Computed values

| Compound | Symmetry | Theory | Calcium 3d density of states at the Fermi energy per eV per calcium atom | Lanthanum 5d density of states at the Fermi energy per eV per lanthanum atom | Lanthanum 4f density of states at the Fermi energy per eV per lanthanum atom | Gold 5d density of states at the Fermi energy per eV per gold atom |
|---|---|---|---|---|---|---|
| Au2 Ca1 La1 | P2_1/m | DFT (r2SCAN) | 0.44 | 1.31 | 0.13 | 0.049 |